{"formula": "NbZrO4", "sg": "P-4m2, #115", "case": "(110)-plane biaxial strain: -1.5%", "xc": "PBE", "electronic density of states near the Fermi level (within about 0.2 eV) [states/eV per atom]": 0.645, "strain-induced change in total energy [meV atom⁻¹]": 5.573, "mean in-plane normal stress in the tension-positive convention [GPa]": -5.397}
{"formula": "ZrS", "sg": "P4/nmm, #129", "case": "(100) biaxial strain, ε_∥ = +2%, ε_⊥ = 0", "xc": "PBE", "electronic density of states near the Fermi level (within about 0.2 eV) [states/eV per atom]": 0.657, "Fermi velocity averaged over the Fermi surface [10⁵ m/s]": 5.045, "strain-induced change in total energy [meV atom⁻¹]": 9.582, "mean in-plane normal stress in the tension-positive convention [GPa]": 4.117}
{"formula": "alpha-Sc", "xc": "LDA", "electronic density of states near the Fermi level (within about 0.2 eV) [states/eV per atom]": 2.038}
{"formula": "Mo2PtNi", "sg": "Pmmm, #47", "xc": "LDA", "electronic density of states near the Fermi level (within about 0.2 eV) [states/eV per atom]": 0.799, "Fermi velocity averaged over the Fermi surface [10⁵ m/s]": 3.648}
{"formula": "CaPd2As2", "sg": "I4/mmm, #139", "case": "(001)-plane biaxial strain: -1.5%", "xc": "LDA", "electronic density of states near the Fermi level (within about 0.2 eV) [states/eV per atom]": 0.407}
{"formula": "BeCe2As2Te", "sg": "P-6m2, #187", "case": "at a pressure of 4.5 GPa", "xc": "PBEsol", "remark": "doubtful", "electronic density of states near the Fermi level (within about 0.2 eV) [states/eV per atom]": 2.082, "spin polarization ratio near the Fermi energy [%]": 88.48}
{"formula": "PtGe2Se3", "sg": "Immm", "xc": "r2SCAN", "electronic density of states near the Fermi level (within about 0.2 eV) [states/eV per atom]": 0.345}
{"formula": "RuSi2", "sg": "Fm-3m, #225", "xc": "SCAN", "electronic density of states near the Fermi level (within about 0.2 eV) [states/eV per atom]": 0.725, "Fermi velocity averaged over the Fermi surface [10⁵ m/s]": 5.850}